## monoclinic ordered Hf0.5Zr0.5O2 (space group P21), -3.6% (001) biaxial strain
PBE0@PBE results
computed smallest direct gap: 6.754 eV

## ZrC (space group P63mc)
PBEsol results
computed smallest direct gap: 0.654 eV

## trigonal PbGe5C6 (space group P3m1), at the lattice parameters of PbSi5C6
PBE0@PBE results
computed smallest direct gap: 3.118 eV

## PbCdS2 (space group Cm), -1.5% uniaxial strain along [001]
PBE results
computed smallest direct gap: 1.432 eV